## Fe4Rh3Pd (space group Im-3m, #229), double counting: fixed, bands: r2scan, kelvin: 600
r2SCAN+DMFT at 600 K with a fixed double counting, paramagnetic results
paramagnet's gap by DMFT: 0.0 eV
paramagnet's largest lasting local moment along one axis by DMFT: 2.82 μB
largest instantaneous local moment along one axis by DMFT: 2.98 μB